Computed values

With HSE06, we obtain for the (101) face of tetragonal SrRuGa (P4/nmm, no. 129) (11.3 Å slab) a theoretical band gap of 0.00 eV. With PBEsol, we obtain for Mg2Rh3In (Cmmm) a lowest optical phonon at the zone centre (negative if imaginary) of 79.41 cm⁻¹. Calculations on the (010) face of orthorhombic CsCNSe (Pnma, no. 62) (15.9 Å slab) with HSE12 yield an ionization energy of 5.92 eV. With BEEF-vdW, we obtain for substitutional In on the Sb site in filled skutterudite SrRu4Sb12 (substituted fraction x = 1/24) a density of states within about 0.4 eV of the Fermi level of 0.546 states/eV per atom.